Simulation summary

mono-F-terminated Si(100)-(2×1) (one F bonded to each dimer atom), etch step (*Ge)2SiF2 + HF(g) → (*Ge)SiF3 + *GeH (HF breaking the Si-Ge back bond; once the site has reacted with 1 F2; Ge in place of three of the site's Si neighbours), in-plane supercell area: 1.18 nm2 | HSE06-D3(BJ)//r2SCAN+rVV10 (remark: not checked against measurements) | adsorption energy before reaction (negative if bound) -0.25 eV | reaction energy (from the separated reactants to the product) -0.88 eV
α-cristobalite SiO2(101) with a single-silanol density of 4.9 nm⁻², reaction O-H* + NbCl5 → O-NbCl4* + HCl (first ligand exchange), computational cell spanning 1.63 nm^2 | HSE06-D3(BJ)//r2SCAN+rVV10 with a ωB97M-V cluster correction (remark: not checked against measurements) | adsorption energy before reaction (negative if bound) -1.18 eV | reaction energy (from the separated reactants to the separated products) -0.76 eV | reaction energy (from the separated reactants to the adsorbed products, before desorption) -1.10 eV | desorption energy of the gaseous product 0.33 eV